{"compound": "Mo₃SnS₈", "space_group": "P6̄m2", "method": "r2SCAN", "remark": "doubtful: it includes the strain energy of another functional's geometry", "energy of formation [eV/atom]": -0.7}
{"compound": "Ga2AlP3", "space_group": "I-4m2", "system": "on the lattice of Ga2AlAs3", "method": "PET-OMAD-S+D3(BJ) (machine-learned potential)", "bulk modulus [GPa]": 50}
{"compound": "ordered Mg₀.₅Zn₀.₅O", "space_group": "R3̄m", "system": "-1% uniaxial deformation along [11̄00]", "method": "PBEsol", "volume [Å³/atom]": 9}
{"compound": "Gd₅Ru₃Al₂", "space_group": "I2₁3", "method": "PBE+U", "largest spin moment on one atom [μB]": 6.950}
{"compound": "zircon-type LuAsO₄", "method": "r2SCAN+rVV10", "mean electron mass [m_e]": 0.43}
{"compound": "Bi₂FeAlO₆", "space_group": "Fm3̄m", "method": "PET-OMat-S (machine-learned potential)", "lowest optical phonon at the zone centre (negative if imaginary) [cm⁻¹]": -257.3}
{"compound": "MnSe", "space_group": "R3̄m", "system": "+1% isotropic strain within the (0001) plane", "method": "WC", "remark": "doubtful: it includes the strain energy of another functional's geometry", "energy relative to the unstrained cell [meV/atom]": 5.851}
{"compound": "Zr₄NbN₅", "space_group": "R3̄m", "method": "MACE-MPA-0 (machine-learned potential)", "elastic constant C44 [GPa]": 145.2, "Poisson's ratio (Hill average)": 0.308, "longitudinal speed of sound in a polycrystal [km/s]": 7.507, "transverse speed of sound in a polycrystal [km/s]": 3.956, "elastic Debye temperature [K]": 575.6}